First-principles data

Within rev-vdW-DF2, Cd1 S1 Se2 Zn2 (Cm, monoclinic) is found to have a hole mass (harmonic mean over directions) of 0.218 m_e. Ti3Ga (Pm-3m) was studied in DFT-LDA, where its density of states within about 0.2 eV of the Fermi level equals 0.888 states/eV per atom. Within PET-OMat-S (machine-learned potential), Al2 Cr1 N3 (C2/m, monoclinic) (at the lattice parameters of Sc2CrN3) is found to have a highest zone-centre vibration of the computed cell of 559.1 cm⁻¹. W8NbMo (P-1) (-1.5% biaxial strain in the (001) plane) was studied in DFT (PBEsol), where its energy relative to the unstrained cell equals 12.09 meV/atom and its mean in-plane stress, positive in tension equals -8.493 GPa. C1 Hf2 N3 Ti2 (P-3m1, trigonal) was studied in HSE06 hybrid DFT, where its density of states within about 0.2 eV of the Fermi level equals 0.220 states/eV per atom, its shear modulus (Hill average) equals 147.7 GPa, its Young's modulus (Hill average) equals 375.2 GPa, its elastic constant C11 equals 542.5 GPa, its elastic constant C12 equals 164.6 GPa and its elastic constant C13 equals 94.32 GPa. Within DFT (PBEsol), Pb5SSe2Te2 (R3m) is found to have an elastic Debye temperature of 200.1 K. C3 Hf1 Si2 (P3m1, trigonal) was studied in optB88-vdW, where its energy of formation equals -0.18 eV/atom. In the lab, unstrained GaN (2H, P63mc) shows a band gap of 3.39 eV (300 K). Within DFT (PBEsol), rock-salt gallium(III) nitride (+2% strain applied along the [001] axis) is found to have a calculated band gap of 0.37 eV.